Simulation summary

HSE06@PBE gives the (010) surface of SnGeO4 (Cmmm) (13.1 Å film) a valence band maximum below the vacuum level of 8.80 eV.